Simulation summary

Within HSE06, IrCuNi₂Al₄ (space group R-3m, rhombohedral) is found to have a calculated energy gap of 0.00 eV.